P63mc CdSe(10-10) on Pnma SrCaGe(001) by r2SCAN+rVV10 => work of interfacial separation 1.13 J m-2, minimum atom–atom distance between film and substrate 2.53 Å, interface dipole Δ 1.88 eV
Na/H-terminated diamond(110) by r2SCAN with HSE06 band edges (remark: this method failed its lab check) => Ec − EF at the interface 4.39 eV, EF − Ev at the interface 0.90 eV
ScAl3(111) with a Sb(0001) overlayer by r2SCAN+rVV10 => work of interfacial separation 0.89 J m-2, minimum atom–atom distance between film and substrate 2.78 Å, work function difference (Sb minus ScAl3) -0.02 eV
W5Si3/c-BN(001) by r2SCAN with HSE06 band edges (remark: this method failed its lab check) => Ec − EF at the interface 2.93 eV, EF − Ev at the interface 2.86 eV
junction between AlP0.9375As0.0625 and Al0.6875In0.3125P (substrate: AlP(001)) by HSE06+SOC => ΔEc (Al0.6875In0.3125P relative to AlP0.9375As0.0625) 0.120 eV, ΔEv (AlP0.9375As0.0625 relative to Al0.6875In0.3125P) -0.274 eV, calculated Eg(AlAs0.0625P0.9375) 2.185 eV, calculated Eg(In0.3125Al0.6875P) 2.031 eV
B6P(10-11) with a CuCl(110) overlayer by r2SCAN+rVV10 => minimum atom–atom distance between film and substrate 1.86 Å, interface dipole Δ -1.12 eV
vertical HgI2/MoS2 heterostructure of monolayers by r2SCAN+rVV10 with HSE06 band edges (remark: this method failed a lab check: barrier for holes) => ΔEv (MoS2 relative to HgI2) 0.216 eV
crystalline Ti3ScN4 deposited on amorphous Al2O3, with 4.5 O/nm² at the interface by r2SCAN meta-GGA (remark: a learned potential made the glass) => vacuum WF of the gate electrode with the dielectric removed 5.624 eV
Cu2ZnSiTe4(110)/rhombohedral MoS2(0001) junction by r2SCAN+rVV10 with HSE06 band edges => ΔEv (Cu2ZnSiTe4 relative to MoS2) 0.73 eV, ΔEc (Cu2ZnSiTe4 relative to MoS2) 0.20 eV
Pm-3m Ti3InN(100) on P63/mmc AgAlO2(10-10) by r2SCAN+rVV10 => minimum atom–atom distance between film and substrate 2.06 Å, interface dipole Δ -0.64 eV
TaIr3/AlGaAs2(001) by r2SCAN meta-GGA => energy per unit interface area 1.18 J m-2
junction between CdSe0.6875S0.3125 and Cd0.3125Hg0.6875Se (substrate: CdS0.125Se0.875(001)) by HSE06+SOC => ΔEc (Cd0.3125Hg0.6875Se relative to CdSe0.6875S0.3125) -0.870 eV, ΔEv (CdSe0.6875S0.3125 relative to Cd0.3125Hg0.6875Se) -0.477 eV, calculated Eg(CdS0.3125Se0.6875) 1.525 eV, calculated Eg(Hg0.6875Cd0.3125Se) 0.177 eV